Calculated properties

Formula	Symmetry	System	Method	Remark	Result
the gas-phase dissociation Mo(NtBu)(OH)⁺ → Mo(NtBu)⁺ + OH	-	-	ωB97M-V//ωB97X-D3(BJ)	not checked against measurements	dissociation energy D_0 4.03 eV
HfN	Fm3̄m, cubic	Li hopping between interstitial positions	PBEsol on r2SCAN geometries	not checked against measurements	activation energy for migration in three dimensions 1.59 eV; E_sol of Li at the highest saddle point (μ_Li = E_bulk) 6.18 eV
wurtzite AlN with 16.7% Sc on the cation sublattice	-	Al₄₀Sc₈N₄₈ SQS (one configuration), (0001) film strained biaxially by 0%, homogeneous +P to -P or reverse switching through the layered hexagonal structure	DFT-PBEsol	the same calculation in r2SCAN+rVV10 missed its lab check; real films switch at far lower fields	intrinsic coercive field from max. dE/dP along the path, forward switching 27.2 MV/cm; intrinsic coercive field from the maximum slope of the switching path, backward 27.3 MV/cm
tetragonal Mo₅Si₃	I4/mcm, tetragonal	monocrystalline with (101) top facet, current flow in the plane of that facet and normal to [111̄], zero surface specularity	r2SCAN + a Boltzmann size-effect model	not checked against measurements; its bulk resistivity comes from a calculation that missed its lab check	resistivity of a 5 nm wide square wire at 295 K 65.0 μΩ cm; resistivity of a 10 nm wide square wire at 295 K 52.3 μΩ cm; resistivity of a 20 nm wide square wire at 295 K 46.1 μΩ cm
ZrSi₂	Cmcm, orthorhombic	H in an interstitial position, H at its most stable position, relative to H₂ gas	RPBE on rescaled r2SCAN geometries	not checked against measurements	E_sol (no ZPE) 1.10 eV; zero-point-corrected dissolution energy (zero-point term from r²SCAN) 1.16 eV
the reaction CH3C(O)2CHC(C)O* + O* → CH3C(O)2CC(C)O* + OH* on Mo(110)	-	-	optB88-vdW//rev-vdW-DF2	not checked against measurements	ΔE_rxn (species adsorbed separately) 1.41 eV
H-terminated Si(110) surface, one H atop each top Si atom, after Br substitution of 7.2 H nm⁻²	-	1.25 nm² supercell	r2SCAN+rVV10	a rebuilt layer, which a real surface needn't reach	number of back bonds broken in the simulation cell 3
α-cristobalite SiO₂(101) surface with 4.9 single silanol groups per nm²	-	Hf atom (in C12H34HfN4; bonded to 4 N, and to O of the surface) of reacted Hf(NEtMe)4 (turned into C12H34HfN4 (with H2 from the slab, on O)), adsorption density 0.61 nm⁻²	r2SCAN+rVV10	other products may be lower	shortest Hf–N bond length 2.01 Å; maximum Hf–N bond length 2.41 Å; d(Hf–O_surf) 1.99 Å; z − z(top heavy atom of the adsorbate-free surface) 2.0 Å
4H-SiC	-	B atom occupying a Si lattice site adjacent to a vacancy on the Si sublattice, both defect sites at hexagonal (h) Si positions, net magnetization 2 μB in charge state -1 and 3 μB in charge state -2, with charge state -1 in a metastable structure	DD-r2SCAN	may be a broken-symmetry spin state; the spin is unsure; the pair isn't bound at some charges; such values missed their lab check	ΔE_rel at q = -1, initial geometry q = -2 0.24 eV; Huang–Rhys factor in charge state -1, starting from the geometry of charge state -2 3.7; 1D effective phonon energy ħΩ, charge -1, -1/-2 CCD 52 meV; ΔE_rel at q = -2, initial geometry q = -1 0.24 eV; Huang–Rhys factor in charge state -2, starting from the geometry of charge state -1 3.7; 1D effective phonon energy ħΩ, charge -2, -1/-2 CCD 52 meV
gas-phase dissociative electron attachment e⁻ + GeMe3(OMe) → GeMe2(OMe)⁻ + CH3	-	-	PBE0-D3(BJ)//ωB97X-D3(BJ)	not checked against measurements	thermodynamic threshold energy at 0 K 1.88 eV
HfO₂	P4₂/nmc, tetragonal	Fe in an interstitial position	r2SCAN with HSE06 band edges	a lower state may be missing; less sure for a partly filled d or f shell; the host's gap may be too narrow	trap level Et − Ev (0/+) 4.99 eV; trap depth Ec − Et (0/+) 1.38 eV
non-crystalline In–Ga–Zn oxide with [In]:[Ga]:[Zn] = 4:2:3	-	O atom (bonded to 2 In, 1 Ga and 1 Zn; to 2 In and 1 Zn without the defect; 2.56 Å from the defect) at an O vacancy holding one H (charge -1; as H on metal; the missing O was bonded to 2 In and 1 Ga; nearest metals Ga at 1.7 Å, In at 2.1 Å, Zn at 2.7 Å, In at 3.4 Å and Zn at 3.5 Å)	LAK on r2SCAN geometries	such values missed their lab check; a learned potential made the glass; it may ionize in a larger cell; metals trap two of the electrons, and in HSE06 such forms are almost never as stable as charge +1; includes a lasting rearrangement of the glass	¹⁷O quadrupole coupling constant (C_Q) -2.81 MHz
RuO₂ adsorbed on Ru(0001) with an I precoverage of 5.9 nm⁻²	-	supercell area of 1.02 nm²	r2SCAN+rVV10//rev-vdW-DF2	the same calculation in rev-vdW-DF2 missed its lab check on clean surfaces	adsorption energy E_ads (negative = bound) -4.36 eV; shift in adsorption energy vs. the clean surface (positive if weaker) 1.15 eV
aqueous complexation reaction [Ca(H₂O)₈]2+ + NH₃ = [Ca(NH₃)(H₂O)₇]2+ + H₂O	-	-	PBE0-D3(BJ)/SMD//B3LYP-D4 with 12 explicit outer waters	the same calculation in ωB97M-V/SMD missed its lab check; the method's mean absolute error on like measurements is 2.2 log units	decadic logarithm of the complexation constant at 25 °C 1.7
periclase (MgO)	-	B atom occupying a Mg lattice site, charge -1, atom: O with 5 Mg at 1.96 to 2.05 Å, 3.0 Å from the defect	HSE06 ΔSCF on r2SCAN geometries	such values missed their lab check	O 1s core-level binding energy shift from the defect-free crystal -1.33 eV
a free-standing (001) film of 3 cation layers cut from β (C2/m) Ga2O3	-	indexed on a 12.2 × 3.0 × 5.8 Å cell, bare	r2SCAN+rVV10	not checked against measurements; it may have no barrier to the lower form; only metastable	cation Bader charge averaged over cation layer 1 (layer 1 at the face with the higher vacuum level) 1.90 e; cation Bader charge averaged over cation layer 2 (layer 1 at the face with the higher vacuum level) 1.94 e; cation Bader charge averaged over cation layer 3 (layer 1 at the face with the higher vacuum level) 1.89 e
the reaction Co(CH3N(CH3)CH2CHN(CH3)CH3)* → Co* + CH3N(CH3)CH2CHN(CH3)CH3* on Co(0001)	-	-	rev-vdW-DF2	-	Co-N bond length in the transition state (breaking bond) 2.88 Å; absolute value of the transition-state imaginary frequency, frozen slab 62 cm⁻¹; net charge on the adsorbate at the saddle point (Bader partitioning) -0.22 e; ΔE_ZPE‡ for the forward reaction -0.06 eV
Ti(CH3CH(CH3)O)4(NH2) adsorbed on N/Ti-terminated TiN(100)	-	-	r2SCAN+rVV10//rev-vdW-DF2	the same calculation in rev-vdW-DF2 missed its lab check	formation energy E_f with respect to solid titanium and gaseous CH₄, H₂O, NH₃ and H₂ -0.43 eV
PdAl₂	Fm3̄m, cubic	r2SCAN-optimized geometry	r2SCAN + spin-orbit coupling + Boltzmann transport with a constant mean free path	not checked against measurements	transverse Lorentz-force magnetoresistance Δρ/ρ (mean over three axes, B × MFP = 100 T nm) 0.36 %; transverse Lorentz-force magnetoresistance Δρ/ρ (mean over three axes, B × MFP = 1000 T nm) 15 %; longitudinal orbital MR (three-axis average, field × mean free path = 100 T nm) 0.20 %; longitudinal orbital MR (three-axis average, field × mean free path = 1000 T nm) 8.5 %
monolayer WS₂ sandwiched between two MoS₂ monolayers in AbA BcB CaC registry (lettered from the bottom)	-	stacking notation starts at the bottom, capitals mark anions, common in-plane lattice imposed on the layers	DFT (LDA)	not checked against measurements	computed band gap 0.97 eV
amorphous In-Ga mixed oxide with a molar In-to-Ga ratio of 1:1	-	In atom (neighbours O at 2.05, 2.09, 2.13, 2.18 and 2.20 Å; nearest metal In at 3.35 Å; 4.28 Å from the defect) at an O vacancy (charge +1; the missing O was bonded to 3 Ga; nearest metals Ga at 2.0 Å, Ga at 2.0 Å, Ga at 2.4 Å, In at 3.4 Å and Ga at 3.7 Å)	LAK on r2SCAN geometries	not checked against measurements; a learned potential made the glass; it may ionize in a larger cell; the isotropic part lacks core polarization; this form is never the stable one in HSE06	a_iso(¹¹⁵In) 52.6 MHz; principal value of A(¹¹⁵In) with the smallest magnitude 52.0 MHz; ¹¹⁵In hyperfine coupling tensor principal component (intermediate in magnitude) 52.1 MHz; ¹¹⁵In HFCC (largest-magnitude principal component) 53.6 MHz
amorphous Ta36Si54N10	-	melt-quenched, atoms at rest	r2SCAN + Kubo-Greenwood on PBEsol geometries	this method missed its lab check on glasses; such Si-rich glasses come out far too low; a learned potential made the glass	residual (temperature-independent) part of the resistivity 191 μΩ cm
pyrrole adsorbed on diamond(100)-(2×1), with one H on each dimer atom	-	molecularly adsorbed at 0.99 per nm²	r2SCAN+rVV10	-	E_def,surf 0.00 eV; adsorbate distortion energy 0.00 eV; interaction term of the adsorption energy, with adsorbate and surface in their deformed geometries -0.38 eV; nonlocal vdW term of the adsorption energy -0.27 eV
Rh(CH₂CHCH₂)(CO)₂ + CH₃OH → Rh(CH₃O)(CO)₂ + CH₃CHCH₂ (gas-phase protonolysis)	-	-	r2SCAN-D4//ωB97X-D3(BJ)	the same calculation in ωB97M-V missed its lab check on activation energies; the saddle lies below the separated products	H(TS) − H(separated reactants) at 298 K on the singlet (S = 0) surface 27.6 kJ/mol
gas-phase reaction MoO2Br2 + H2 → MoO2HBr + HBr	-	-	PBE0-D3(BJ)	not checked against measurements	ΔH_rxn at 298 K 128.3 kJ/mol; ΔS of reaction at T = 298 K and p = 1 bar 35 J/(mol K)
TiSi	Pnma	W on Si's site	RPBE	not checked against measurements	defect formation energy relative to the lowest-energy W site at the Ti-rich limit where a native defect becomes spontaneous 0.00 eV; defect formation energy relative to the lowest-energy W site at the Si-rich limit where a native defect becomes spontaneous 5.40 eV; formation energy relative to the most stable W site, at the midpoint of the chemical potential range 2.20 eV
PtCl₂(CO)₂ + HI → PtClI(CO)₂ + HCl (gas-phase protonolysis)	-	-	PW6B95-D3(BJ)//ωB97X-D3(BJ)	the same calculation in ωB97M-V missed its lab check on transition metals' reaction enthalpies	ΔrH(298 K) -39.6 kJ/mol
fluorinated anatase TiO2(101), with 5.2 terminal F and 5.2 bridging F per nm²	-	surface O atom (bonded to 3 Ti; 2.5 Å below the surface's top heavy atom; one of 6 alike)	r2SCAN ΔSCF on r2SCAN+rVV10 geometries	its lab check passed, but had no case like this	binding energy Eb of the oxygen 1s level with respect to the vacuum level on a scale anchored to one measured peak 537.62 eV; O 1s BE shift from the substrate signal 0.28 eV; initial-state term of ΔEB(O 1s) relative to the substrate line 0.04 eV; final-state relaxation term in BE(O 1s) − BE(substrate O 1s) 0.24 eV
non-crystalline In–Ga–Zn oxide with [In]:[Ga]:[Zn] = 5:1:3	-	O atom (neighbours Zn at 2.08 Å (which has 4 O), In at 2.14 Å (5 O), In at 2.15 Å (5 O), In at 2.28 Å (6 O); 2.69 Å from the defect) at an O vacancy (charge 0; the missing O was bonded to 2 In and 2 Zn; nearest metals In at 1.4 Å, Zn at 1.8 Å, Zn at 2.6 Å, In at 2.6 Å and Zn at 3.1 Å)	r2SCAN with a full core hole	such values missed their lab check; a learned potential made the glass	O K-edge XANES onset shift (same atom, with defect minus without) -0.16 eV; O K-edge absorption centroid shift relative to the same atom without the defect -0.16 eV
polar orthorhombic (Pca2_1) HfO₂, Ta on 12.5% of cation sites, compensating cation vacancies on 3.12% of cation sites	-	stress-free, Hf₂₇Ta₄O₆₄ SQS supercell, one configuration	DFT-PBEsol	-	εr^S (static, mean) 24.3; κ along the long axis a (static, fixed strain) 21.3; κ along b (static, fixed strain) 27.0; static dielectric constant along the polar c axis at fixed strain 24.5
interstitial Cu in amorphous HfO₂	-	q = +2 e, Fermi level in mid-gap, arithmetic mean over the global-minimum sites of the cells	DD-PBE0 on r2SCAN geometries	not checked against measurements; a learned potential made the glass; the glass settled further in some cells	incorporation energy relative to an isolated Cu atom -1.95 eV
low-density amorphous InGaZnO₄ (5.24 g/cm³)	-	Zn atom (bonded to 4 O at 1.90 to 2.02 Å), defect-free, melt-quenched sample 7	HSE06 on r2SCAN geometries	such values missed their lab check; a learned potential made the glass	zinc-67 quadrupolar coupling C_Q 18.5 MHz